{"compound": "Zr4IrGa", "space_group": "P4/mcc", "system": "neutral Ir-on-Ga antisite, 24-atom cell, from the pure elements", "method": "DFT (PBEsol)", "defect formation enthalpy ΔH_f [eV]": -0.43}
{"compound": "SiSTe", "space_group": "P-1", "system": "Sb substituting for Si, 1 in 12", "method": "HSE06+D3(BJ)", "calculated widest DOS gap near the Fermi level E_F [eV]": 1.180, "maximum spin magnetic moment on a single atom [μ_B]": 0.225}
{"compound": "monoclinic CaIrO4", "space_group": "P2_1/c", "system": "Pt-on-Ir substitution (PtIr), substituted fraction x = 1/4", "method": "HSEsol", "net spin magnetic moment per cell [μ_B]": 3, "maximum spin magnetic moment on a single atom [μ_B]": 1.142}
{"compound": "WRhNi2", "space_group": "P4/mmm", "method": "hybrid DFT (HSE06)", "calculated band gap [eV]": 0.00}